crystal  symmetry  case  method  remark  result
La₂InGe  Amm2  -  DFT-PBEsol  -  lowest optical phonon at the zone centre (negative if imaginary) 76.47 cm⁻¹
RbK₃Au₂P₂  Pm  neutral P monovacancy (site 1 of 2), 32 atoms per supercell  DFT (r2SCAN)  doubtful: the moment doesn't fit the electron count, so bands are partly filled on this k-mesh  net spin moment of the cell 0.793 μB; largest spin moment on one atom 0.038 μB
protactinium tetrachloride (110) surface  I4₁/amd  8.8 Å thick  LDA+SOC  doubtful: differences from other cells or methods may come from unequal k-meshes, smearings or other settings  largest spin moment on one atom 0.821 μB; largest orbital moment on one atom, in size 2.213 μB
La₂CoAlO₆  R3̄  -  hybrid DFT (HSE06)  doubtful: the cells may be in different spin or electronic states, so their differences needn't come from the stated change  calculated widest gap near the Fermi level 3.945 eV
Au₂In₂Bi  Cmc2₁  -  HISS  -  density of states within about 0.2 eV of the Fermi level 0.271 states/eV per atom
Cr4AgZnSe8  F-43m  -  MS0  doubtful: it includes the strain energy of another functional's geometry  energy of formation -0.7 eV per atom
Ti₅In₂N₃  R3̄m  Ge at the In position, on 1 of 8 sublattice sites  PET-OMat-S (machine-learned potential)  -  substitution energy -0.3 eV
V4CuTe8  F-43m  (001) surface, 16.1 Å film  DFT-PBEsol  -  net moment 0.4 μB per atom
Zr₂PdNi₃Al₂  P3m1  Sn at the Al position (next to 3 Ni and 3 Pd), on 1 of 8 sublattice sites  hybrid DFT (HSE06)  -  density of states within about 0.4 eV of the Fermi level 0.453 states/eV per atom
Ba₂UCoO₆  Fm3̄m  -  CHGNet 0.3.0 (machine-learned potential)  -  volume 15 Å³ per atom
Ca₂CuFeO₃S (100) surface  P4/nmm  3.7 Å thick  hybrid DFT (HSE06)  doubtful: the run may have ended in a false, metastable or unconverged electronic or spin state  density of states within about 0.2 eV of the Fermi level 0.154 states/eV per atom; spin polarisation near the Fermi level -68.39 %
FeCo₂B  -  (010) film, thickness ~10 Å, Ni replacing the outermost Co atoms  HSEsol  -  net moment 1.4 μB per atom
Sc₃CoAl₅  Amm2  -  AM05  -  density of states within about 0.4 eV of the Fermi level 0.554 states/eV per atom
FeMn₂S₄  Cm  neutral Fe monovacancy, 28 atoms per supercell  DFT-PBEsol  doubtful  density of states within about 0.4 eV of the Fermi level 0.708 states/eV per atom; spin polarisation near the Fermi level 8.89 %; net spin moment of the cell 0.302 μB; largest spin moment on one atom 3.216 μB
Ta₂Ru (110) surface  P4/mmm  9.0 Å thick  hybrid DFT (HSE06)  -  calculated band gap 0.0 eV
ZrIr₇  Fm3̄m  -  DFT (LDA)  -  density of states within about 0.4 eV of the Fermi level 0.755 states/eV per atom
Ti4TaRu  C2/m  (010) surface, 6.7 Å film  hybrid DFT (HSE06)  doubtful: it includes the strain energy of another functional's geometry  surface energy 2.3 J/m²
Sc₃Si (001) surface  Pnma  8.4 Å thick  hybrid DFT (HSE06)  -  calculated band gap 0.0 eV
RuCo5  P-3m1  Ir substituting for Co (site 4 of 5), 3.33% Ir  DFT-PBEsol  -  density of states within about 0.4 eV of the Fermi level 1.078 states/eV per atom; spin polarisation near the Fermi level -25.52 %; net spin moment of the cell 44.16 μB; largest spin moment on one atom 1.682 μB
silicon disulfide  P2₁/c  Bi at the Si position, on 1 of 12 sublattice sites  DFT (LDA)  doubtful: it includes the strain energy of another functional's geometry  substitution energy 3.1 eV
Rb₂TlInI₄  P2/m  Se at the I position (next to 2 In, 3 Rb and 1 Tl), on 1 of 16 sublattice sites  hybrid DFT (HSE06)  -  calculated widest gap near the Fermi level 2.024 eV; calculated gap between filled and empty levels 0.608 eV; net spin moment of the cell 1 μB; largest spin moment on one atom 0.258 μB
SrAg2In5  -  (010) film, about 12 Å thick (on the ordered crystal's own axes), with Tl for the outermost In  DFT-PBEsol  -  mean distance to the nearest neighbour 2.888 Å; height between the outermost atoms 11.78 Å; distance from a replaced site to the nearest atom of the rest of the film 3.015 Å
Ti₃Mn₂  P4/mmm  Re at the Mn position (site 1 of 2), on 1 of 16 sublattice sites  DFT-PBEsol  -  density of states within about 0.4 eV of the Fermi level 1.299 states/eV per atom; net spin moment of the cell 0.000 μB; largest spin moment on one atom 0.000 μB
Sc₅CoAg₄ (110) surface  P4/mmm  4.6 Å thick  DFT-PBEsol  -  surface energy 1.2 J/m²
ZrPtAl  P-62m  -  DFT-PBEsol  -  density of states within about 0.4 eV of the Fermi level 0.605 states/eV per atom
BaIrP (001) surface  Cmce  7.7 Å thick  hybrid DFT (HSE06)  -  calculated smallest direct gap 0.413 eV
WMo₃C₄ (100) surface  Pmn2₁  7.2 Å thick  DFT (r2SCAN)  -  work function 4.4 eV
triclinic CaGe₂O₅  -  As at the Ge position (site 3 of 3), on 1 of 8 sublattice sites  DFT (r2SCAN)  -  lattice constant a 5.383 Å; lattice constant b 5.578 Å; lattice constant c 6.899 Å; mean distance from the doped site to its 4 nearest neighbours 1.811 Å; change in volume per atom 0.068 %
Sr₂MnPt₃Si₄  C222  Pd at the Pt position (4-fold site), on 1 of 9 sublattice sites  HSEsol  -  density of states within about 0.4 eV of the Fermi level 0.344 states/eV per atom; spin polarisation near the Fermi level 4.95 %; net spin moment of the cell 11.4 μB; largest spin moment on one atom 4.085 μB
NpIr₂Si₂  P4/nmm  -  DFT (r2SCAN)  not the ground state  density of states within about 0.4 eV of the Fermi level 0.811 states/eV per atom; spin polarisation near the Fermi level 45.64 %; largest spin moment on one atom 3.473 μB
Pd7Al3  C2/m  -  DFT (LDA)  -  calculated band gap 0.0 eV
V2OF4  C2/c  -  r²SCAN+rVV10  -  volume 11 Å³ per atom